Calculated properties

monoclinic Ba₂Sb₂O₇ in C2/m; DFT (PBEsol) (remark: doubtful); directionally averaged hole effective mass (harmonic mean): 1.850 m_0
rhombohedral In₄CdP₄Se in R3m; WC; directionally averaged hole effective mass (harmonic mean): 0.128 m_0
FrLuSe2 in R-3m; r2SCAN meta-GGA; directionally averaged hole effective mass (harmonic mean): 0.438 m_0
tetragonal ZnBeGeTe₄ in I4̄; DFT (PBEsol) (remark: doubtful: the gap is so narrow that the bands may be inverted); directionally averaged hole effective mass (harmonic mean): 0.179 m_0
rhombohedral AgAuCl₆ in R3̄; r2SCAN meta-GGA (remark: doubtful); directionally averaged hole effective mass (harmonic mean): 1.794 m_0
trigonal Ag₃CoC₆P₆ in P3̄1m; DFT-LDA (remark: doubtful: it relaxed to a cell whose proportions differ from the given one's by over 8%); directionally averaged hole effective mass (harmonic mean): 1.611 m_0; elastic stiffness constant C11: -22.61 GPa; elastic stiffness constant C12: 64.66 GPa; elastic stiffness constant C13: 25.44 GPa; elastic stiffness constant C33: 60.72 GPa
BaSr2NiSi2O8 in P-3m1; r2SCAN meta-GGA (remark: doubtful); directionally averaged hole effective mass (harmonic mean): 3.609 m_0
orthorhombic MgBa₂Sb₂ in Cmc2₁; AK13; directionally averaged hole effective mass (harmonic mean): 0.520 m_0
tetragonal ZrKCs₂OH₅ in I4mm; r²SCAN+rVV10; directionally averaged hole effective mass (harmonic mean): 1.556 m_0
monoclinic Sn₄Sr₂TeS₅ in C2; DFT (PBEsol); directionally averaged hole effective mass (harmonic mean): 0.139 m_0; largest normal-mode wavenumber at the simulation cell's Brillouin-zone center: 228.0 cm^-1
cubic magnesium iron hydride in Fm3̄m, at 10 GPa; r2SCAN meta-GGA (remark: doubtful); directionally averaged hole effective mass (harmonic mean): 7.069 m_0
monoclinic BiSbSSe₂ in Cm; rVV10 (remark: doubtful: the gap is so narrow that the bands may be inverted); directionally averaged hole effective mass (harmonic mean): 0.331 m_0
tetragonal CdZn₂BeSe₄ in P4̄2m; DFT (PBEsol); directionally averaged hole effective mass (harmonic mean): 0.262 m_0; VRH shear modulus G: 27.55 GPa; E_Hill: 72.33 GPa; elastic stiffness constant C11: 89.67 GPa; elastic stiffness constant C12: 53.10 GPa
LiSiNO in R3m; DFT-LDA (remark: doubtful); directionally averaged hole effective mass (harmonic mean): 1.703 m_0
Pb3CdSTe3 in R3m; optB86b-vdW; directionally averaged hole effective mass (harmonic mean): 0.320 m_0
rhombohedral CsSbSTe in R3m; r2SCAN meta-GGA; directionally averaged hole effective mass (harmonic mean): 0.593 m_0
cubic AuSrBaSb in F4̄3m; TM; directionally averaged hole effective mass (harmonic mean): 0.230 m_0
Mg2Zn3S4Te in R3m; r2SCAN meta-GGA; directionally averaged hole effective mass (harmonic mean): 0.425 m_0
orthorhombic In₂Mg₂I₃BrCl₂ in Fmmm; r2SCAN meta-GGA; directionally averaged hole effective mass (harmonic mean): 0.499 m_0; largest normal-mode wavenumber at the simulation cell's Brillouin-zone center: 346.5 cm^-1
cubic monocalcium aluminate in Fd3̄m; r2SCAN meta-GGA; directionally averaged hole effective mass (harmonic mean): 2.785 m_0
K4Na2AsP in P-6m2; DFT (PBEsol); directionally averaged hole effective mass (harmonic mean): 0.741 m_0; VRH shear modulus G: 11.26 GPa; E_Hill: 27.90 GPa; elastic stiffness constant C11: 36.31 GPa; elastic stiffness constant C12: 12.07 GPa
orthorhombic Al₅As₃Se₃ in Pmm2; DFT (PBEsol); directionally averaged hole effective mass (harmonic mean): 0.847 m_0; VRH shear modulus G: 26.04 GPa; E_Hill: 66.22 GPa; VRH Poisson's ratio: 0.272; longitudinal wave speed cL in a polycrystal: 4.685 km s⁻¹; transverse wave speed cT in a polycrystalline solid: 2.624 km s⁻¹
tetragonal BeMg₃N₂O in P4/mmm; MS1 (remark: doubtful); directionally averaged hole effective mass (harmonic mean): 1.199 m_0
tetragonal lithium tetraiodoaluminate in I4̄; mBJ (remark: doubtful); directionally averaged hole effective mass (harmonic mean): 1.786 m_0